When trigonal holmium copper tin chloride (HoCuSnCl6) (space group P3, trigonal) is calculated with hybrid DFT (HSE06) (remark: 4f levels left out), the calculated smallest direct band-gap energy E_g,dir is 4.34 eV.